At the GGA-PBE level, ordered Hf0.25Zr0.75O2 (P-4m2) (-1.5% biaxial strain in the (001) plane) shows a computed smallest direct gap of 4.230 eV.